First-principles data

At the SCAN+rVV10 level, the (11-20) surface of ordered LiBaP₀.₅Sb₀.₅ [P-6m2, no. 187] (d_slab = 9.4 Å) shows an ionization energy of 3.1 eV.
According to LDA, the (100) surface of CaScTaIr₂ [I-4m2, no. 119] (d_slab = 4.3 Å) has a WF of 3.6 eV.
At the r2SCAN+rVV10 level, neutral interstitial O (Oᵢ) in V₅P₃N [P6₃/mcm, no. 193] (36-atom host supercell) shows a D(E) averaged from about 0.4 eV below to about 0.4 eV above EF of 0.771 states/eV per atom.
At the vdW-DF-C09 level, Lu₄PdAuCu₂ [Pm, no. 6] (remark: doubtful: it includes the strain energy of another functional's geometry) shows a formation enthalpy of -0.6 eV atom⁻¹.
At the rMS-RPBEl level, a Na dopant on a Ta site (NaTa) (13-fold site) in Ta₂Se [P4/nmm, no. 129] (1 in every 16 substituted) shows a D(E) averaged from about 0.4 eV below to about 0.4 eV above EF of 0.453 states/eV per atom.
At the HSE06 level, V₄NiPd₂ [Cmmm, no. 65] shows an atomic volume of 13 Å3/atom.
According to HSE06, the (010) surface of Ca2CoTeO6 [P21/c] (11.2 Å film) has a surface formation energy of 1.4 J/m^2.
At the PBEsol level, Fe₄Co₇Pt₃ [P4mm, no. 99] shows a D(E) averaged from about 0.4 eV below to about 0.4 eV above EF of 0.917 states/eV per atom, a spin polarisation of the electronic states near the Fermi level of -48.97 % and a maximum atom-resolved spin moment of 2.734 μ_B.
According to HSEsol, Hf3CoGe2 [Pnma] has a calculated Eg of 0.0 eV.
According to N12, Pd₆S [P-31c, no. 163] has a D(E) averaged from about 0.4 eV below to about 0.4 eV above EF of 0.674 states/eV per atom.
According to PBEsol, Th7Te12 [P-6] has a D(E) averaged from about 0.4 eV below to about 0.4 eV above EF of 0.460 states/eV per atom.
According to HSE12s, neutral interstitial O (Oᵢ) in Hf₅Si₄ [P-31m, no. 162] (54-atom host supercell) has a D(E) averaged from about 0.4 eV below to about 0.4 eV above EF of 0.351 states/eV per atom.